Calculations on In3 P2 Sb1 (I-4m2, No. 119) with PET-OMat-S (machine-learned potential) yield an elastic stiffness c44 of 31.32 GPa, a maximum phonon frequency at Γ (simulation cell) of 282.1 cm-1, a Poisson's ratio (Voigt–Reuss–Hill average) of 0.287, a Vickers hardness (empirical model) of 3.622 GPa, a polycrystalline longitudinal elastic wave velocity vl of 4.034 km/s and a S-wave velocity of the polycrystalline material of 2.204 km/s. With MACE-MPA-0 (machine-learned potential), we obtain for La1 Sb2 Y1 (R-3m, No. 166) an elastic stiffness c44 of 44.66 GPa, a Poisson's ratio (Voigt–Reuss–Hill average) of 0.249, a polycrystalline longitudinal elastic wave velocity vl of 4.012 km/s, a S-wave velocity of the polycrystalline material of 2.320 km/s and an elastic Debye temperature θD of 240.1 K. Calculations on HgBrI (P-4m2) with MACE-MPA-0+D3(BJ) (machine-learned potential) yield an elastic stiffness c44 of 5.78 GPa. Calculations on Ga1 Ge1 Pt6 Si1 (P-6, No. 174) with PET-MAD-S 1.6 (machine-learned potential) yield an elastic stiffness c44 of 53.52 GPa, a maximum phonon frequency at Γ (simulation cell) of 324.1 cm-1, a Poisson's ratio (Voigt–Reuss–Hill average) of 0.418, a polycrystalline longitudinal elastic wave velocity vl of 3.717 km/s, a S-wave velocity of the polycrystalline material of 1.395 km/s and an elastic Debye temperature θD of 190.7 K. Calculations on ordered Hf0.5Ti0.5N (P-6m2, No. 187) with MACE-MPA-0 (machine-learned potential) yield an elastic stiffness c44 of 126.3 GPa, a Poisson's ratio (Voigt–Reuss–Hill average) of 0.246, a polycrystalline longitudinal elastic wave velocity vl of 6.906 km/s, a S-wave velocity of the polycrystalline material of 4.008 km/s and an elastic Debye temperature θD of 602.5 K. Calculations on Ga1 Lu3 O6 (R3, No. 146) with MACE-MPA-0+D3(BJ) (machine-learned potential) yield an elastic stiffness c44 of 73.35 GPa, a maximum phonon frequency at Γ (simulation cell) of 616.7 cm-1, a Poisson's ratio (Voigt–Reuss–Hill average) of 0.312, a polycrystalline longitudinal elastic wave velocity vl of 5.263 km/s, a S-wave velocity of the polycrystalline material of 2.749 km/s and an elastic Debye temperature θD of 395.5 K. With PET-OMAD-S (machine-learned potential), we obtain for Mo3 N4 Ti1 (P-3m1, No. 164) an elastic stiffness c44 of 212.1 GPa. Calculations on ordered In0.8Ga0.2P0.4As0.6 (R3m, No. 160) with DFT (PBEsol) (remark: doubtful) yield an elastic stiffness c44 of 25.87 GPa, a Poisson's ratio (Voigt–Reuss–Hill average) of 0.312, a Vickers hardness (empirical model) of 3.949 GPa, a polycrystalline longitudinal elastic wave velocity vl of 4.287 km/s, a S-wave velocity of the polycrystalline material of 2.241 km/s and an elastic Debye temperature θD of 251.9 K. Calculations on ordered Cd0.5Hg0.5Se0.5Te0.5 (R3m, No. 160) with DFT (PBEsol) (remark: doubtful) yield an elastic stiffness c44 of 12.07 GPa, a Poisson's ratio (Voigt–Reuss–Hill average) of 0.371, a polycrystalline longitudinal elastic wave velocity vl of 3.018 km/s, a S-wave velocity of the polycrystalline material of 1.368 km/s and an elastic Debye temperature θD of 145.6 K. Calculations on ordered In0.5AlGa0.5O3 (R3, No. 146) with MACE-MPA-0 (machine-learned potential) yield an elastic stiffness c44 of 89.43 GPa, a maximum phonon frequency at Γ (simulation cell) of 671.5 cm-1, an E_mix (ref. InGa3O6 and InAl3O6, both R3) of 0.557 meV per atom, a Poisson's ratio (Voigt–Reuss–Hill average) of 0.281, a polycrystalline longitudinal elastic wave velocity vl of 7.618 km/s and a S-wave velocity of the polycrystalline material of 4.203 km/s. Calculations on In1 Mo3 Te3 (P63/m, No. 176) with PET-OMAD-S (machine-learned potential) yield an elastic stiffness c44 of 25.19 GPa, a Poisson's ratio (Voigt–Reuss–Hill average) of 0.240, a polycrystalline longitudinal elastic wave velocity vl of 2.998 km/s, a S-wave velocity of the polycrystalline material of 1.753 km/s and an elastic Debye temperature θD of 198.7 K. With PET-OMAD-S (machine-learned potential), we obtain for ordered Cd0.5Zn0.5Te0.75Se0.25 (R3m, No. 160) an elastic stiffness c44 of 15.08 GPa, a maximum phonon frequency at Γ (simulation cell) of 215.4 cm-1, a Poisson's ratio (Voigt–Reuss–Hill average) of 0.333, a polycrystalline longitudinal elastic wave velocity vl of 3.486 km/s, a S-wave velocity of the polycrystalline material of 1.745 km/s and an elastic Debye temperature θD of 188.6 K. With PET-OMAD-S (machine-learned potential), we obtain for Nb1 O4 W1 (I-4m2, No. 119) an elastic stiffness c44 of 9.95 GPa. Calculations on Al1 N4 Sc2 Y1 (R3m, No. 160) with MACE-MPA-0 (machine-learned potential) yield an elastic stiffness c44 of 125.5 GPa. With PET-MAD-S 1.6 (machine-learned potential), we obtain for ordered Sc0.5In0.5N (P4/mmm, No. 123) an elastic stiffness c44 of 134.6 GPa, a Poisson's ratio (Voigt–Reuss–Hill average) of 0.236, a polycrystalline longitudinal elastic wave velocity vl of 7.459 km/s, a S-wave velocity of the polycrystalline material of 4.386 km/s and an elastic Debye temperature θD of 632.5 K. Calculations on Ag1 Cl2 Cu1 (P3m1, No. 156) with SevenNet-0 (machine-learned potential) yield an elastic stiffness c44 of 5.39 GPa, a Poisson's ratio (Voigt–Reuss–Hill average) of 0.422, a polycrystalline longitudinal elastic wave velocity vl of 3.446 km/s, a S-wave velocity of the polycrystalline material of 1.268 km/s and an elastic Debye temperature θD of 150.6 K. With MACE-MPA-0 (machine-learned potential), we obtain for Mg2SnPBr3 (P4/mmm) an elastic stiffness c44 of 14.52 GPa, a Poisson's ratio (Voigt–Reuss–Hill average) of 0.270, a polycrystalline longitudinal elastic wave velocity vl of 3.911 km/s, a S-wave velocity of the polycrystalline material of 2.197 km/s and an elastic Debye temperature θD of 245.2 K. With DFT (PBE), we obtain for Li1 N1 Sr1 (P42/mmc, No. 131) an elastic stiffness c44 of 23.62 GPa, a Poisson's ratio (Voigt–Reuss–Hill average) of 0.278, a polycrystalline longitudinal elastic wave velocity vl of 5.277 km/s, a S-wave velocity of the polycrystalline material of 2.924 km/s and an elastic Debye temperature θD of 368.6 K. With MACE-MPA-0 (machine-learned potential), we obtain for Sc2GaAlO6 (R3) an elastic stiffness c44 of 83.15 GPa, a maximum phonon frequency at Γ (simulation cell) of 654.9 cm-1, an E_mix (ref. Ga3AlO6 and Sc3AlO6, both R3) of 6.412 meV per atom, a Poisson's ratio (Voigt–Reuss–Hill average) of 0.286, a polycrystalline longitudinal elastic wave velocity vl of 8.075 km/s and a S-wave velocity of the polycrystalline material of 4.423 km/s. With MACE-MPA-0 (machine-learned potential), we obtain for PtAuIn4 (R-3m) an elastic stiffness c44 of 20.70 GPa. Calculations on Mo2 W5 (I4/mmm, No. 139) with SevenNet-l3i5 (machine-learned potential) yield an elastic stiffness c44 of 69.65 GPa and a Poisson's ratio (Voigt–Reuss–Hill average) of 0.383. With SevenNet-0 (machine-learned potential), we obtain for Cl1 Cs2 P1 Ti1 (P-6m2, No. 187) an elastic stiffness c44 of 6.05 GPa, a Poisson's ratio (Voigt–Reuss–Hill average) of 0.352, a polycrystalline longitudinal elastic wave velocity vl of 2.978 km/s, a S-wave velocity of the polycrystalline material of 1.421 km/s and an elastic Debye temperature θD of 142.0 K. With PET-OMat-S (machine-learned potential), we obtain for Fe2Co6NiSi3 (P-3m1) an elastic stiffness c44 of 57.59 GPa. Calculations on Zn4SSeTe2 (P3m1) with SevenNet-l3i5 (machine-learned potential) yield an elastic stiffness c44 of 17.13 GPa, a Poisson's ratio (Voigt–Reuss–Hill average) of 0.336, a polycrystalline longitudinal elastic wave velocity vl of 3.831 km/s, a S-wave velocity of the polycrystalline material of 1.906 km/s and an elastic Debye temperature θD of 215.4 K.